Simulation summary

[r2SCAN+rVV10] antimonselite (antimony triselenide), S(Se), at the 4c position, 3 × Sb at ⟨d⟩ = 2.76 Å: Bader charge of the S atom (defect charge +2) = -0.53 e, Bader charge of the S atom (defect charge 0) = -0.82 e